First-principles data

When Ca+W co-substituted ZrO2 with the tetragonal P42/nmc structure (cation-site fractions: 3.12% Ca, 3.12% W) (stress-free, one quasi-random Zr30CaWO64 cell) is calculated with r²SCAN+rVV10, the average Bader charge per Ca atom is 1.59 e, the average Bader charge per Zr atom is 2.70 e, the average Bader charge per W atom is 3.09 e and the average Bader charge per O atom is -1.34 e.